{"compound": "Ba15MgZr12Ti4O48", "space_group": "Cm", "system": "(010) surface", "method": "r2SCAN meta-GGA", "γ_surf [J/m^2]": 1.74}
{"compound": "Ru4Ir3", "space_group": "R-3m", "system": "(01-12) slab", "method": "r2SCAN meta-GGA", "γ_surf [J/m^2]": 3.11}
{"compound": "Ba24FeZr5O36", "space_group": "P1", "system": "(02-1) surface", "method": "r2SCAN meta-GGA", "γ_surf [J/m^2]": 0.70}
{"compound": "OsAsSe", "space_group": "P21/c", "system": "(001) surface", "method": "r2SCAN meta-GGA", "γ_surf [J/m^2]": 1.23}
{"compound": "Zr2O", "space_group": "P312", "system": "(11-23) slab", "method": "DFT (PBEsol)", "γ_surf [J/m^2]": 1.88}
{"compound": "Hf3Ta2Ge3", "space_group": "P63/mcm", "system": "(10-11) slab", "method": "DFT (PBEsol)", "γ_surf [J/m^2]": 2.28}
{"compound": "LiAl7Ti8N16", "space_group": "P-1", "system": "(01-3) slab", "method": "r2SCAN meta-GGA", "γ_surf [J/m^2]": 1.46}
{"compound": "Mg(CH5N3)6(BH4)2", "space_group": "R-3", "system": "(11-20) slab", "method": "r2SCAN+rVV10", "remark": "perhaps lowered by a distortion", "γ_surf [J/m^2]": 0.24}
{"compound": "A15 Nb3Sb", "system": "(100) slab", "method": "r2SCAN meta-GGA", "γ_surf [J/m^2]": 2.16}
{"compound": "PbB4O7", "space_group": "Pmn21", "system": "(011) slab", "method": "r2SCAN meta-GGA", "γ_surf [J/m^2]": 0.93}
{"compound": "Ca5Ge3O11", "space_group": "P-1", "system": "(101) slab", "method": "r2SCAN meta-GGA", "γ_surf [J/m^2]": 0.89}
{"compound": "Nb2Ni3Ga", "space_group": "P63/mmc", "system": "(20-23) slab", "method": "r2SCAN meta-GGA", "γ_surf [J/m^2]": 2.42}